C on Si's site with added H near the interface of nitrided SiO2 on the polar faces of 4H-SiC, 0.7 Å into 4H-SiC from interface 1, Si face (0001) of 4H-SiC against nitrided SiO2 / DFT-HSE06 (remark: one site in one model; the passivant doesn't stay bonded at the defect) / net spin magnetic moment in charge state +1 0.00 μB
C on O's site with added H near the interface of amorphous SiO2 on β-Ga2O3(-201), 3.2 Å into the β-Ga2O3 from interface 1 / DFT-HSE06 (remark: one site in one model) / net spin magnetic moment in charge state 0 1 μB / maximum Hirshfeld spin moment on a single atom (C), charge state 0 0.53 μB
atomic chlorine (one atom) on freestanding 1L 1H-WSe2 with one vacancy in the top Se sublayer, landing site on approach from below / RPBE-D3(0) on r²SCAN+rVV10 geometries / net spin moment 1 μB
interstitial hydrogen close to the interface of a-SiO2 on 1L MoS2, 0.4 Å on the monolayer MoS2 side of interface 1, bonded to 1 oxygen at charge +1 but to 1 sulfur at charge -1 / HSE06+D3(BJ) (remark: one site in one model; its depth differs with its charge) / net spin magnetic moment in charge state +1 0.00 μB / nearest-neighbour distance of the H atom (H–O), q = +1 0.987 Å / net atomic charge on the H atom from IAO population analysis, charge state +1 0.41 e
N vacancy near the Si2N2O-on-Si(001) interface after Cl addition to the defect, 0.2 Å on the silicon side of interface no. 1 / DFT-HSE06 (remark: one site in one model) / net spin magnetic moment in charge state +1 1 μB / nearest-neighbour distance of the Cl atom (Cl–Si), q = +1 2.119 Å / net atomic charge on the Cl atom from IAO population analysis, charge state +1 -0.11 e / maximum Hirshfeld spin moment on a single atom (Si), charge state +1 0.35 μB
nitrogen dangling bond with three Ga neighbours plus an added F atom, near the interface of an Al2O3 on GaN(0001) stack, 1.2 Å into the GaN from its (000-1) nitrogen-face interface with Al2O3 (interface 2) / DFT-HSE06 (remark: one site in one model) / net spin magnetic moment in charge state 0 0.00 μB / nearest-neighbour distance of the F atom (F–N), q = 0 1.443 Å / net atomic charge on the F atom from IAO population analysis, charge state 0 -0.21 e
an O vacancy with added H and F near the interface of amorphous SiO2 on amorphous InGaZnO4, 1.2 Å into the amorphous InGaZnO4 from interface 2 / DFT-HSE06 (remark: one site in one model) / net spin magnetic moment in charge state 0 0.00 μB
in-layer Pd interstitial defect in free-standing ML 2H-MoSe2 / DFT-HSE06 (remark: the same atoms are lower as another defect; the spin is unsure; may be a broken-symmetry spin state; such sites, shapes and spins missed their lab check) / total spin magnetization for charge state -2 0.0 μB
B_C substituent at a C dangling-bond site with three Si back-bonds near the Al2O3/4H-SiC(0001) interface, in the 4H-SiC, 1.1 Å away from interface 2 with Al2O3, C face (000-1) / DFT-HSE06 (remark: one site in one model) / net spin magnetic moment in charge state +1 1 μB / nearest-neighbour distance of the B atom (B–Si), q = +1 1.919 Å / net atomic charge on the B atom from IAO population analysis, charge state +1 -0.50 e / maximum Hirshfeld spin moment on a single atom (C), charge state +1 0.17 μB
O_i near the interfaces of HfO2 with a SiO2 interlayer on Si(110), 3.5 Å into the amorphous HfO2 from interface 3, the second interface of SiO2 with HfO2, bonded to 1 Hf + 1 Si at charge 0, bonded to 2 Hf + 1 Si at charge -2 / DFT-HSE06 (remark: one site in one model; its depth differs with its charge) / net spin magnetic moment in charge state -2 0.00 μB / nearest-neighbour distance of the O atom (O–Si), q = -2 1.894 Å / net atomic charge on the O atom from IAO population analysis, charge state -2 -0.85 e
substitutional Ni on the W site next to S vacancy in freestanding 2H-WS2 monolayer / DFT-HSE06 (remark: such sites, shapes and spins missed their lab check) / total spin magnetization for charge state +1 1 μB / Ni–S bond length to the nearest neighbor (q = +1) 2.21 Å / net atomic charge of Ni from Bader analysis, charge state +1 0.50 e / total spin magnetization for charge state 0 0.0 μB / Ni–S bond length to the nearest neighbor (q = 0) 2.21 Å / net atomic charge of Ni from Bader analysis, charge state 0 0.51 e
oxygen-vacancy–nitrogen complex near the interface of Al2O3-capped Al0.25Ga0.75N(0001), Ga-face (0001) Al0.25Ga0.75N/a-Al2O3 interface 1, 0.8 Å into the Al2O3 / DFT-HSE06 (remark: one site in one model) / net spin magnetic moment in charge state +2 1 μB / closest-neighbor bond length of the N atom, to another N, charge state +2 1.393 Å / net atomic charge on the N atom from IAO population analysis, charge state +2 -0.39 e / maximum Hirshfeld spin moment on a single atom (N), charge state +2 0.53 μB
an O vacancy near the interface of amorphous Y2O3 on amorphous SiO2, 1.3 Å into the amorphous SiO2 from interface 1, at a site bonded to 2 Si + 1 Y / DFT-HSE06 (remark: one site in one model) / net spin magnetic moment in charge state +2 0.00 μB / shortest distance between neighbouring atoms across the vacancy, Si-Y, charge state +2 3.35 Å
O vacancy with added N near the interface of SiO2 on the polar faces of GaN, Ga-face (0001) GaN/a-SiO2 interface 1, 0.7 Å into the SiO2 / DFT-HSE06 (remark: one site in one model) / net spin magnetic moment in charge state -1 0.00 μB / nearest-neighbour distance of the N atom (N–Si), q = -1 1.705 Å / net atomic charge on the N atom from IAO population analysis, charge state -1 -0.98 e
silicon vacancy close to the Si(001)/Si4O5N2 interface, 1.0 Å from interface 1 into the Si, bonds to 1 O and 3 Si / DFT-HSE06 (remark: one site in one model) / net spin magnetic moment in charge state 0 0.00 μB / shortest distance between neighbouring atoms across the vacancy, O-Si, charge state 0 1.72 Å
interstitial hydrogen close to the interface of a-Al2O3 on 1L MoS2, 1.0 Å inside a-Al2O3 from interface 1, coordinated by 1 O (q = +1) or 1 S (q = -1) / HSE06+D3(BJ) (remark: one site in one model; its depth differs with its charge) / net spin magnetic moment in charge state -1 0.00 μB / nearest-neighbour distance of the H atom (H–S), q = -1 1.391 Å / net atomic charge on the H atom from IAO population analysis, charge state -1 0.03 e